DFT results

- CdHgAsBr [Pmma], sheet, 2 layers: r2SCAN+D3(BJ) calculated energy gap 1.6 eV
- tetragonal Hf₄IrAs [P4/mcc], P dopant on an As site, on 1 of 4 sublattice sites: r²SCAN substitutional energy -0.4 eV
- Nb6FePd [Pm-3]: r²SCAN density of states within about 0.4 eV of the Fermi energy 0.847 states/eV per atom
- tetragonal CaMg₂Cu₂ [I4/mmm]: r2SCAN+D3(BJ)-ATM ΔHf -0.1 eV/atom
- monoclinic Cd₄SnS₃Te₂ [Cm], neutral missing Te atom (next to 3 Cd and 3 Sn), 30-atom simulation cell, with respect to the elemental phases: PET-OMat-S (machine-learned potential) formation energy 0.9 eV
- cubic HfPtNiZn [F4̄3m]: LDA density of states within about 0.4 eV of the Fermi energy 0.573 states/eV per atom
- cubic CuGaGe(110) surface [F4̄3m], thickness t = 10.2 Å: PBEsol surface energy σ 0.9 J m-2
- Au₃SbBi₂, (100) film, thickness ≈ 14 Å, indexed as {11-20} in the underlying hexagonal cell: PBEsol electron work function 4.2 eV